Computed values

Crystal & Case & Functional & Minimum P–Ru separation [Å] & Smallest distance between two P atoms [Å] & P solute Bader net charge [e] & Additional expansion perpendicular to the boundary plane vs. the clean boundary [Å] \\
\hline
P at the (20-21)[1-210] symmetric tilt grain boundary in hcp Ru & substituting for Ru, 4.18 solute atoms per nm² & r2SCAN meta-GGA & 2.29 & 2.70 & -0.19 & -0.13 \\